Computed values

[RPBE] Al diffusion along the coincidence interface of Cu(111) with Ta-terminated trigonal Ta2N(0001), periodic interface cell with 13:9 surface cells, 13.9° between the lattices, Ta2N strain -1.2% × -1.2% (remark: the same calculation in r2SCAN missed its lab check; an idealized interface): energy barrier for migration along [-101] of the pair formed by Al on a Cu site and a Cu vacancy = 1.03 eV, energy barrier for migration along [1-21] of the pair formed by Al on a Cu site and a Cu vacancy = 1.03 eV